Simulation summary

formula, case, functional, remark, isotropic ¹¹B hyperfine coupling a [MHz], axial ¹¹B hyperfine coupling b (A∥ = a + 2b) [MHz]
h-boron nitride, "Al-B pair (Al(B)–B(N)), at the measured lattice, charge +3, spin 1/2, about Cs symmetry, nucleus: B with 2 N at 1.40 to 1.43 Å, 3.01 Å from the atom with the most spin, mean of 2 alike", r²SCAN on HSE06 geometries, in a test radical the isotropic part was over 25% off the all-electron value, -4.39, 2.77